## HfO2, Hf migration by the vacancy mechanism, polar orthorhombic, charge -4
RPA+ on r2SCAN's orbitals results
remark: In 96 sites r2SCAN's value is 4.78 eV, so it may not be converged with the cell's size; not checked against measurements
migration barrier for the second-shortest hop (3.47 Å): 4.71 eV

## bixbyite Y2O3, interstitial Zn (Zn_i) diffusion, q = +2
RPA+ on r2SCAN's orbitals results
remark: this method missed its lab check
Em (3D): 0.72 eV

## CaF2, O migration by the interstitial mechanism, fluorite-type, charge -2
RPA+ on r2SCAN's orbitals results
remark: In r2SCAN a form with the displaced host atom further from the guest, or the host further rearranged, lies up to 0.1 eV below the lowest compact form; this method missed its lab check
Em (3D): 1.55 eV

## rhombohedral TaLiO3 [R3c, No. 161], interstitial Si (Si_i) diffusion, q = +4
HSE06 hybrid DFT results
Em (3D): 2.39 eV